NaBa<sub>3</sub>TaO<sub>6</sub> (space group R-3c) (at 600 kelvin) was studied in r2SCAN meta-GGA, where its lattice thermal conductivity within one 100 nm grain (a) equals 1.6 W/(m K), its lattice thermal conductivity within one 100 nm grain (b) equals 1.6 W/(m K) and its lattice thermal conductivity within one 100 nm grain (c) equals 1.7 W/(m K). Ag<sub>2</sub>MgGeS<sub>4</sub> (space group I-4) (at 300 kelvin) was studied in r2SCAN meta-GGA, where its lattice thermal conductivity within one 100 nm grain (a) equals 0.62 W/(m K), its lattice thermal conductivity within one 100 nm grain (b) equals 0.62 W/(m K) and its lattice thermal conductivity within one 100 nm grain (c) equals 0.52 W/(m K). Within r2SCAN meta-GGA, dolomite CaMg(CO<sub>3</sub>)<sub>2</sub> (space group R-3) (at 300 kelvin) is found to have a lattice thermal conductivity within one 100 nm grain (a) of 6.0 W/(m K), a lattice thermal conductivity within one 100 nm grain (b) of 6.0 W/(m K) and a lattice thermal conductivity within one 100 nm grain (c) of 4.7 W/(m K). Within r2SCAN meta-GGA, BaCr<sub>2</sub>S<sub>4</sub> (space group Pmmn) (at 600 kelvin) is found to have a lattice thermal conductivity within one 100 nm grain (a) of 3.1 W/(m K), a lattice thermal conductivity within one 100 nm grain (b) of 1.1 W/(m K) and a lattice thermal conductivity within one 100 nm grain (c) of 3.2 W/(m K). Within r2SCAN+U, YCrTeO<sub>6</sub> (space group P-31c) (at 600 kelvin) is found to have a lattice thermal conductivity within one 100 nm grain (a) of 5.1 W/(m K), a lattice thermal conductivity within one 100 nm grain (b) of 5.1 W/(m K) and a lattice thermal conductivity within one 100 nm grain (c) of 3.5 W/(m K). Within r2SCAN meta-GGA, SnIrS (space group P21/c) (at 300 K) is found to have a lattice thermal conductivity within one 100 nm grain (a) of 4.5 W/(m K), a lattice thermal conductivity within one 100 nm grain (b) of 5.8 W/(m K) and a lattice thermal conductivity within one 100 nm grain (c) of 5.2 W/(m K). Within r2SCAN+rVV10, InGeTe<sub>3</sub> (space group R-3) (at 300 kelvin) is found to have a lattice thermal conductivity within one 100 nm grain (a) of 1.6 W/(m K), a lattice thermal conductivity within one 100 nm grain (b) of 1.6 W/(m K) and a lattice thermal conductivity within one 100 nm grain (c) of 0.39 W/(m K). Within r2SCAN+rVV10, Ni2WSe4 (space group I-42m) (at 300 K) is found to have a lattice thermal conductivity within one 100 nm grain (a) of 3.6 W/(m K), a lattice thermal conductivity within one 100 nm grain (b) of 3.6 W/(m K) and a lattice thermal conductivity within one 100 nm grain (c) of 0.58 W/(m K). α-Ba<sub>2</sub>P<sub>2</sub>O<sub>7</sub> (at 600 kelvin) was studied in r2SCAN meta-GGA, where its lattice thermal conductivity within one 100 nm grain (a) equals 0.86 W/(m K), its lattice thermal conductivity within one 100 nm grain (b) equals 0.85 W/(m K) and its lattice thermal conductivity within one 100 nm grain (c) equals 0.69 W/(m K). Sr3FeRhO6 (space group R-3c) (at 600 K) was studied in r2SCAN+U, where its lattice thermal conductivity within one 100 nm grain (a) equals 2.0 W/(m K), its lattice thermal conductivity within one 100 nm grain (b) equals 2.0 W/(m K) and its lattice thermal conductivity within one 100 nm grain (c) equals 3.7 W/(m K). Within r2SCAN+U, KV(SO<sub>4</sub>)<sub>2</sub> (space group R-3) (at 300 kelvin) is found to have a lattice thermal conductivity within one 100 nm grain (a) of 2.8 W/(m K), a lattice thermal conductivity within one 100 nm grain (b) of 2.8 W/(m K) and a lattice thermal conductivity within one 100 nm grain (c) of 0.80 W/(m K). CuMnInSe<sub>3</sub> (space group Cm) (at 300 kelvin) was studied in r2SCAN+rVV10, where its lattice thermal conductivity within one 100 nm grain (a) equals 2.2 W/(m K), its lattice thermal conductivity within one 100 nm grain (b) equals 2.9 W/(m K) and its lattice thermal conductivity within one 100 nm grain (c) equals 2.0 W/(m K). Gd<sub>7</sub>CoI<sub>12</sub> (space group P1) (at 600 kelvin) was studied in r2SCAN+rVV10, where its lattice thermal conductivity within one 100 nm grain (a) equals 0.31 W/(m K), its lattice thermal conductivity within one 100 nm grain (b) equals 0.32 W/(m K) and its lattice thermal conductivity within one 100 nm grain (c) equals 0.32 W/(m K). InCrSbO<sub>6</sub> (space group P4<sub>2</sub>nm) (at 600 kelvin) was studied in r2SCAN+U, where its lattice thermal conductivity within one 100 nm grain (a) equals 5.0 W/(m K), its lattice thermal conductivity within one 100 nm grain (b) equals 5.0 W/(m K) and its lattice thermal conductivity within one 100 nm grain (c) equals 4.3 W/(m K). ordered PtSe<sub>1.5</sub>S<sub>0.5</sub> (space group P-3m1) (at 600 kelvin) was studied in r2SCAN+rVV10, where its lattice thermal conductivity within one 100 nm grain (a) equals 14 W/(m K), its lattice thermal conductivity within one 100 nm grain (b) equals 14 W/(m K) and its lattice thermal conductivity within one 100 nm grain (c) equals 0.78 W/(m K). KAgTe (space group P63/mmc) (at 300 K) was studied in r2SCAN+rVV10, where its lattice thermal conductivity within one 100 nm grain (a) equals 1.2 W/(m K), its lattice thermal conductivity within one 100 nm grain (b) equals 1.2 W/(m K) and its lattice thermal conductivity within one 100 nm grain (c) equals 0.51 W/(m K). Within r2SCAN meta-GGA, Cu<sub>2</sub>FeInS<sub>4</sub> (space group I-42m) (at 300 kelvin) is found to have a lattice thermal conductivity within one 100 nm grain (a) of 4.1 W/(m K), a lattice thermal conductivity within one 100 nm grain (b) of 4.1 W/(m K) and a lattice thermal conductivity within one 100 nm grain (c) of 3.6 W/(m K). Within r2SCAN meta-GGA, Ba2Mg(BO3)2 (space group R-3m) (at 300 K) is found to have a lattice thermal conductivity within one 100 nm grain (a) of 3.3 W/(m K), a lattice thermal conductivity within one 100 nm grain (b) of 3.3 W/(m K) and a lattice thermal conductivity within one 100 nm grain (c) of 1.8 W/(m K). Within r2SCAN meta-GGA, Sm<sub>2</sub>O<sub>2</sub>Te (space group I4/mmm) (at 600 kelvin) is found to have a lattice thermal conductivity within one 100 nm grain (a) of 3.4 W/(m K), a lattice thermal conductivity within one 100 nm grain (b) of 3.4 W/(m K) and a lattice thermal conductivity within one 100 nm grain (c) of 0.94 W/(m K). KCdZn2(BO3)2F (space group P-31c) (at 300 K) was studied in r2SCAN meta-GGA, where its lattice thermal conductivity within one 100 nm grain (a) equals 1.5 W/(m K), its lattice thermal conductivity within one 100 nm grain (b) equals 1.5 W/(m K) and its lattice thermal conductivity within one 100 nm grain (c) equals 1.3 W/(m K). Within r2SCAN+U, BaCoO<sub>2</sub> (space group P3<sub>1</sub>21) (at 300 kelvin) is found to have a lattice thermal conductivity within one 100 nm grain (a) of 1.7 W/(m K), a lattice thermal conductivity within one 100 nm grain (b) of 1.7 W/(m K) and a lattice thermal conductivity within one 100 nm grain (c) of 2.1 W/(m K). Within r2SCAN meta-GGA, LiErP<sub>4</sub>O<sub>12</sub> (space group C2/c) (at 600 kelvin) is found to have a lattice thermal conductivity within one 100 nm grain (a) of 1.6 W/(m K), a lattice thermal conductivity within one 100 nm grain (b) of 1.6 W/(m K) and a lattice thermal conductivity within one 100 nm grain (c) of 1.3 W/(m K). Within r2SCAN meta-GGA, Sr<sub>2</sub>SnS<sub>3</sub>F<sub>2</sub> (space group Pnma) (at 600 kelvin) is found to have a lattice thermal conductivity within one 100 nm grain (a) of 1.2 W/(m K), a lattice thermal conductivity within one 100 nm grain (b) of 0.81 W/(m K) and a lattice thermal conductivity within one 100 nm grain (c) of 0.91 W/(m K). Within r2SCAN+rVV10, CsBiZnTe3 (space group Cmcm) (at 300 K) is found to have a lattice thermal conductivity within one 100 nm grain (a) of 1.1 W/(m K), a lattice thermal conductivity within one 100 nm grain (b) of 0.30 W/(m K) and a lattice thermal conductivity within one 100 nm grain (c) of 0.90 W/(m K).